DFT results

strontium copper phosphide (SrCuP) (space group #187), (11-20) surface, slab thickness = 10.1 Å; r2SCAN; electron affinity χ 2.84 eV
Sc2Co3Ga (space group R-3m), Er substituting for Sc, 1 in 8; PBEsol; highest spin magnetic moment among all atomic sites 2.605 μ_B
wurtzite zinc oxide (space group #186); PBEsol0; calculated largest eigenvalue gap in the neighborhood of the Fermi level 3.093 eV; calculated HOMO-LUMO gap 3.093 eV; vs experiment: band gap = 3.2 eV (300 K)
IrPTe (space group P21/c), (001) surface, 6.0 Å film; N12-SX; WF 4.61 eV
FeGa3 (iron trigallide) (space group #136), manganese substitutional on iron (Mn_Fe), on 1 of 8 sublattice sites; optPBE-vdW (remark: doubtful: it includes the strain energy of another functional's geometry); substitution energy 0.47 eV
lisiguangite (CuPtBiS3), (001) surface, slab thickness = 18.7 Å; HSE06; surface energy σ 0.25 J/m^2
intermetallic WMoRuIr (space group #47), neutral vacant iridium site (Va_Ir), 32-site supercell; HSE06; DOS within ~0.4 eV of E_F 0.584 states/eV per atom
intermetallic MnFeGa12 (space group #38), neutral vacant gallium site (Va_Ga) (next to 2 Fe and 9 Ga), 28-site supercell; PBEsol; DOS within ~0.4 eV of E_F 0.396 states/eV per atom
indium bismuth selenide (InBiSe2) (space group #160), (11-20) surface, slab thickness = 8.4 Å; r2SCAN; calculated lowest direct band-gap energy E_dir 1.528 eV
manganese hafnium fluoride (MnHfF6) (space group #148), tantalum substitutional on hafnium (Ta_Hf), on 1 of 4 sublattice sites; r2SCAN (remark: doubtful); calculated largest eigenvalue gap in the neighborhood of the Fermi level 2.296 eV
Sc7CoBr12 (space group R-3), Hf substituting for Sc (next to 5 Br and 1 Co), 14.3% Hf; LDA; net spin magnetisation per cell 0.999 μ_B; highest spin magnetic moment among all atomic sites 0.474 μ_B
alpha-silver gallium oxide (space group #166), germanium substitutional on silver (Ge_Ag), on 1 of 7 sublattice sites; r2SCAN; lattice parameter a 2.975 Å; c 18.72 Å; average distance from the dopant site to its 2 nearest neighbors 2.119 Å; lattice volume change on a per-atom basis -0.060 %
intermetallic CaLaInGa (space group #216); MACE-MPA-0 (machine-learned potential); minimum optical phonon frequency ω_min at the Γ point (imaginary modes negative) 76.51 cm⁻¹
ZrGeO4 (zirconium germanate) (space group #88), lead substitutional on germanium (Pb_Ge), on 1 of 4 sublattice sites; r2SCANh; calculated largest eigenvalue gap in the neighborhood of the Fermi level 4.137 eV; calculated HOMO-LUMO gap 4.137 eV
scandium gallium aluminum nitride (Sc3GaAlN5) (space group #44), (010) surface, slab thickness = 4.4 Å; r2SCAN; E_vac − E_VBM 4.04 eV
Ga2S2Te (space group #109), phosphorus substitutional on sulfur (P_S), on 1 of 12 sublattice sites; HSE06 (remark: doubtful); calculated largest eigenvalue gap in the neighborhood of the Fermi level 2.550 eV; net spin magnetisation per cell 0.000 μ_B; highest spin magnetic moment among all atomic sites 0.001 μ_B